Computed values

C4H3P3 (Pc) by DFT-LDA (remark: doubtful) => average electron effective mass 0.98 m0
C7H5NTe5 (P-1) by mBEEF (remark: doubtful: it includes the strain energy of another functional's geometry) => heat of formation 0.3 eV atom⁻¹
Ni2CuSn (Fm-3m) by PBEsol+DMFT => max. long-lived d moment (PM state) 0.059 μ_B, maximum instantaneous local moment of a d shell 0.932 μ_B, quasiparticle mass renormalization 1.269
Y2ZrC3 (P-3m1) by HSE06 hybrid DFT => calculated VBM–CBM gap 0.0 eV